{"compound": "brannerite-type ThTi2O6", "system": "+3% uniaxial strain along [001]", "method": "LAK", "hole mass (harmonic mean over directions) [m_e]": 1.464}
{"compound": "LiAuO", "space_group": "Fddd", "method": "r2SCAN", "hole mass (harmonic mean over directions) [m_e]": 0.402}
{"compound": "alpha-CaAlF5", "space_group": "C2/c", "system": "+1.5% shear strain between [001] and [010]", "method": "PBE", "remark": "doubtful", "hole mass (harmonic mean over directions) [m_e]": 5.138}
{"compound": "CdZnIn4O8", "space_group": "No. 216", "method": "rSCAN", "remark": "doubtful", "hole mass (harmonic mean over directions) [m_e]": 3.581}
{"compound": "ordered W0.5Mo0.5O2", "space_group": "No. 8", "method": "PBE+D3(BJ)", "hole mass (harmonic mean over directions) [m_e]": 0.478, "shear modulus (Hill average) [GPa]": 59.81, "Young's modulus (Hill average) [GPa]": 151.0, "Poisson's ratio (Hill average)": 0.263}
{"compound": "La2LuAlO6", "space_group": "No. 12", "method": "TPSS", "hole mass (harmonic mean over directions) [m_e]": 1.327}
{"compound": "CdGe2Br6", "space_group": "No. 164", "method": "GLLB-SC", "remark": "doubtful", "hole mass (harmonic mean over directions) [m_e]": 2.049}
{"compound": "ZrSn2S6", "space_group": "No. 12", "method": "r²SCAN+D3(BJ)", "hole mass (harmonic mean over directions) [m_e]": 1.173}
{"compound": "MgTiO3", "space_group": "No. 148", "system": "on the lattice of MgSnO3", "method": "LDA", "hole mass (harmonic mean over directions) [m_e]": 1.917}
{"compound": "GeSi2O6", "space_group": "No. 5", "system": "+1.2% uniaxial strain along [001]", "method": "LDA", "remark": "doubtful", "hole mass (harmonic mean over directions) [m_e]": 3.443}
{"compound": "PbSi4C5", "space_group": "No. 119", "method": "PBEsol", "remark": "doubtful", "hole mass (harmonic mean over directions) [m_e]": 0.555}
{"compound": "AlB3N4", "space_group": "No. 44", "system": "at 6 GPa", "method": "GFN1-xTB (tight binding)", "remark": "doubtful: the gap is so narrow that the bands may be inverted", "hole mass (harmonic mean over directions) [m_e]": 1.293}